First-principles data

* monoclinic TlAlI$_4$ (P2$_1$/c): r2SCAN+rVV10 Tl 6s PDOS per atom integrated over occupied states 2.0, centroid of the occupied Tl 6s PDOS (E$_{VBM}$ = 0) -3.72 eV, Tl 6p PDOS per atom integrated over occupied states 0.9, Al 3p PDOS per atom integrated over occupied states 1.8, I 5p PDOS per atom integrated over occupied states 5.2, centroid of the occupied I 5p PDOS (E$_{VBM}$ = 0) -1.39 eV
* triclinic Cu$_2$Mg$_7$O$_9$ (P$\bar{1}$): r²SCAN Cu 3d PDOS per atom integrated over occupied states 9.3, centroid of the occupied Cu 3d PDOS (E$_{VBM}$ = 0) -2.34 eV, O 2p PDOS per atom integrated over occupied states 5.4, centroid of the occupied O 2p PDOS (E$_{VBM}$ = 0) -3.40 eV
* hexagonal Pa$_2$AgAl$_3$ (P6$_3$/mmc): r²SCAN Al 3p PDOS per atom integrated over occupied states 2.0, band center ε_3p − E$_F$ of occupied Al states -3.05 eV
* tetragonal ZrFeRu$_2$C (P4/mmm): r²SCAN C 2p PDOS per atom integrated over occupied states 3.3, band center ε_2p − E$_F$ of occupied C states -5.70 eV